{"formula": "NaH4O2I", "sg": "P-1", "case": "Se substituting for I, 1 in 6", "xc": "PET-OMat-S (machine-learned potential)", "energy of substitution [eV]": 2.02}
{"formula": "VSb2Se4", "sg": "P-1", "case": "W substituting for V (site 1 of 2), 1 in 4", "xc": "rVV10", "energy of substitution [eV]": 2.53}
{"formula": "SnSeTe", "case": "Fe substituting for Sn in a sheet, 1 in 8", "xc": "SevenNet-l3i5 (machine-learned potential)", "remark": "doubtful: it includes the strain energy of another functional's geometry", "energy of substitution [eV]": 0.42}
{"formula": "In2SnTeO8", "sg": "Cmmm", "case": "Bi substituting for Sn, 1 in 4", "xc": "DFT-PBEsol", "energy of substitution [eV]": 2.35}
{"formula": "CaAu4Cd2", "sg": "I4/mmm", "case": "Ni substituting for Au, 1 in 16", "xc": "hybrid DFT (HSE06)", "remark": "doubtful: it includes the strain energy of another functional's geometry", "energy of substitution [eV]": 0.95}
{"formula": "SrMg6Ga2", "sg": "P4/mmm, tetragonal", "case": "Cd_Mg center (site 1 of 3), 1 of 24 replaced", "xc": "vdW-DF-cx", "remark": "doubtful: it includes the strain energy of another functional's geometry", "energy of substitution [eV]": -0.37}
{"formula": "Hg2ZnS2Se", "sg": "Cm, monoclinic", "case": "Te_S center (site 4 of 4), 1 of 12 replaced", "xc": "PET-OMat-S (machine-learned potential)", "energy of substitution [eV]": 0.40}
{"formula": "damiaoite (PtIn2)", "case": "Cr_In center, 1 of 16 replaced", "xc": "DFT (r2SCAN)", "remark": "doubtful: a missing or small moment may come from starting with too little spin, or none", "energy of substitution [eV]": 2.94}
{"formula": "Mg7Y3Ru", "sg": "P63/mmc, hexagonal", "case": "Ta_Y center, 1 of 12 replaced", "xc": "hybrid DFT (HSE06)", "energy of substitution [eV]": 1.99}
{"formula": "ordered PbSn2Se2.5Te0.5", "sg": "P3m1, trigonal", "case": "Sb_Sn center (site 2 of 4), 1 of 12 replaced", "xc": "DFT (r2SCAN)", "energy of substitution [eV]": 1.24}
{"formula": "Ga2AlB2P5", "sg": "Cm, monoclinic", "case": "Cd_Ga center (site 2 of 2), 1 of 10 replaced", "xc": "r²SCAN+SOC", "remark": "doubtful: it includes the strain energy of another functional's geometry", "energy of substitution [eV]": 1.64}
{"formula": "AgCu8", "sg": "I4/mmm, tetragonal", "case": "Mg_Ag center, 1 of 5 replaced", "xc": "r²SCAN+SOC", "remark": "doubtful: it includes the strain energy of another functional's geometry", "energy of substitution [eV]": -0.66}
{"formula": "TaAs", "sg": "I41md", "case": "Cu substituting for Ta, 1 in 18", "xc": "DFT (r2SCAN)", "energy of substitution [eV]": 3.15}
{"formula": "Cs2Li3GaO4", "sg": "Ibam, orthorhombic", "case": "Mn_Li center (site 2 of 2), 1 of 12 replaced", "xc": "vdW-DF-cx", "remark": "doubtful: it includes the strain energy of another functional's geometry", "energy of substitution [eV]": 3.81}
{"formula": "ScFe6Ge4", "sg": "R-3m, rhombohedral", "case": "Si_Ge center (10-fold site), 1 of 16 replaced", "xc": "MACE-MPA-0 (machine-learned potential)", "remark": "not the ground state", "energy of substitution [eV]": -0.57}
{"formula": "Ba2Ag2NiO2Se2", "sg": "I4/mmm, tetragonal", "case": "Sb_Se center, 1 of 8 replaced", "xc": "optPBE-vdW", "remark": "doubtful: it includes the strain energy of another functional's geometry", "energy of substitution [eV]": 1.56}